Calculated properties

formula, case, method, remark, result
"2×1-reconstructed Si(001) with unrebonded SB steps, otherwise H-terminated", "reaction SiCl3* + H* → SiCl2* + HCl(g) (elimination from an adsorbed fragment; the group's Cl leaves with the other site's H) at two neighbouring atoms of a step's edge (Si-SiCl3 and Si-H), in-plane supercell area 4.73 nm²", r2SCAN+rVV10, not checked against measurements; a lower path may exist; the path's product lies well above the lowest, "Ea,rev (from adsorbed products) 0.55 eV"
α-cristobalite SiO2(101) with 4.9 single silanols per nm², "etch step (*NH)Si(CH3)3 + HCl(g) → *NH2 + SiCl(CH3)3(g) (HCl breaking the last Si-N back bond), 1.63 nm² cell", rev-vdW-DF2//r2SCAN+rVV10, r2SCAN+rVV10 missed its lab check on barriers; a higher saddle may lie on the way; the saddle covers only a later part of the step; the saddle covers only part of the step, "Ea,rev (from adsorbed products) 0.91 eV"
fluorinated (-111) facet of m-HfO2 carrying 18.3 F per square nanometre, "ligand transfer F* + B(OCH3)3 → OCH3* + BF(OCH3)2, which hands OCH3 to a top Hf atom (originally bonded to 5 F and 3 O), 1.31 nm² slab cell", r2SCAN+rVV10, "this method missed its lab check on barriers; a higher saddle may lie on the way; other bonds change too; the barrier may be largely the molecule's release from another site; the starting site has a lower form; the surface is metastable, as it has a lower form", reverse activation barrier relative to the adsorbed products 0.52 eV
β-Si3N4(0001) substrate with reactive-site densities of 6.0 NH2/nm² and 6.0 NH/nm², "reaction N-H* + B2H6 → N-B2H5* + H2 (first ligand exchange), in-plane supercell area 1.50 nm²", ωB97M-V//r2SCAN+rVV10, r2SCAN+rVV10 missed its lab check on barriers; a higher saddle may lie on the way; other bonds change too; the saddle covers only a later part of the step; the saddle covers only part of the step, "Ea,rev (from adsorbed products) 1.72 eV"
"Si₂Ge≡Si• defect at the SiO2/Si0.5Ge0.5(001) interface, Si0.5Ge0.5 pseudomorphic to Si", "0.8 Å into the Si0.5Ge0.5 from interface 2, total charge 0, reaction: Si-H + HF → Si-F + H2", r2SCAN, one path at one site in one model; not checked against measurements, reverse reaction barrier 1.74 eV
"fluorinated bixbyite In2O3(111), with 10.1 F per nm²", "etch step *InF4 + HCl(g) → *InF4-Cl + H (on 1 F) (HCl splitting its H-Cl bond), 1.78 nm² cell", HSE06-D3(BJ)//r2SCAN+rVV10, "not checked against measurements; a barrierless path may exist; other bonds change too; the product isn't quite the equation's; the surface has many forms, and lower ones may exist", reverse barrier height 0.42 eV
Cl/Ge(001)-(2×1), "reaction Ge2H6(g) + Cl* → GeH3* + GeH3Cl(g) (exchange with a surface group; the two bonds swap partners) at a surface Ge atom, in-plane supercell area 2.56 nm²", RPBE//r2SCAN+rVV10, not checked against measurements; a higher saddle may lie on the way; the saddle covers only a later part of the step; the saddle covers only part of the step, "Ea,rev (from adsorbed products) 2.07 eV"
clean AlN(0001) with a 2×2 Al-adatom reconstruction, "reaction AlCl3(g) → AlCl2* + Cl* (dissociative adsorption; AlCl2 goes to the Al adatom and Cl to the Al rest atom) at an adatom and the nearest rest atom (bare Al and bare Al), in-plane supercell area 1.00 nm²", rev-vdW-DF2//r2SCAN+rVV10, r2SCAN+rVV10 missed its lab check on barriers; a barrierless path may exist; a lower path may exist; one fragment hasn't reached its own site; other bonds change too; the saddle may be that of another motion, activation energy of the reverse reaction 0.62 eV
an O vacancy near the interface of Al2O3 on Si(001), "0.5 Å into the amorphous Al2O3 from interface 2, the lower (001) face of Si against Al2O3, total charge +1, reaction: H in the O vacancy → the vacancy + H on a nearby anion", HSE06, one path at one site in one model; the products have a lower arrangement; not checked against measurements, reverse reaction barrier 1.75 eV; total-energy change from initial to final state -0.25 eV
(0001) LaF3 surface, "ligand transfer F* + SiF2Cl2 → Cl* + SiF3Cl, which hands Cl to a top La atom (originally bonded to 9 F), 1.33 nm² slab cell", RPBE//r2SCAN+rVV10, r2SCAN+rVV10 missed its lab check on barriers; a higher saddle may lie on the way; other bonds change too; the saddle covers only part of the step, reverse activation barrier relative to the adsorbed products 0.71 eV
β-Ga2O3(010) without adsorbates, "reaction H2 → H* + H* (dissociative adsorption), in-plane supercell area 1.37 nm²", rev-vdW-DF2//r2SCAN+rVV10, r2SCAN+rVV10 missed its lab check on barriers; a product with both H on O may be much lower, activation energy of the reverse reaction 0.79 eV
"Si3≡Si• dangling bond near the SiO2/Si(001) interface, model 3", "0.8 Å into the Si from interface 2, total charge 0, reaction: Si• + HCl → Si-Cl + H", r2SCAN, "one path at one site in one model; the released atom ends up bonded, not free; may include a change elsewhere in the stack; not checked against measurements", reverse reaction barrier 1.10 eV
"amorphous Si2N2O with 1.7 NH2, 3.4 OH and 3.4 NH per nm²", "etch step (*O)SiF3 + HCl(g) → *OH + SiClF3(g) (HCl breaking the last Si-O back bond; once the site has reacted with 2 HF; the site also has a dative bond to *NH2), at the Si that starts bonded to F at 1.64, F at 1.64, F at 1.67, N at 1.75 and O at 1.77 Å, whose 1.77 Å bond breaks, 1.18 nm² cell", rev-vdW-DF2//r2SCAN+rVV10, "r2SCAN+rVV10 missed its lab check on barriers; a higher saddle may lie on the way; its edge-sharing tetrahedra may be unusually reactive; one patch of a glass that a learned potential made; one site of one small amorphous model; the by-product is still bonded; the reference surface relaxed to a lower form; the surface is metastable, as it has a lower form", "Ea,rev (from adsorbed products) 1.77 eV"
a regular Al-O bond near the interface of Al2O3 on As-terminated In0.5Ga0.5As(001), "1.0 Å into the amorphous Al2O3 from interface 1, the upper As-terminated (001) face of In0.5Ga0.5As against Al2O3, total charge 0, reaction: Al-O + HCl → Al-Cl + H-O", HISS, "one path at one site in one model; the bonds that change differ from those named; an end point may not be fully relaxed; more than one step, with one saddle converged; not checked against measurements", reverse reaction barrier 2.17 eV
oxygen vacancy near the a-La2O3/a-SiO2 interface, "5.9 Å into the amorphous SiO2 from interface 1, total charge +1, reaction: Si-H-Si → Si-Si + H on a nearby anion", r2SCAN, one path at one site in one model; the products have a lower arrangement; not checked against measurements, reverse reaction barrier 1.16 eV; total-energy change from initial to final state 1.23 eV
bare zinc-blende ZnS(110), "etch step *ZnF + HF(g) → *ZnF-F + H (on 1 S) (HF splitting its H-F bond; once the site has reacted with 1 HF), 1.22 nm² cell", ωB97M-V//r2SCAN+rVV10, not checked against measurements; a barrierless path may exist; a higher saddle may lie on the way; the saddle covers only a later part of the step; the saddle covers only part of the step, activation energy of the reverse reaction 0.23 eV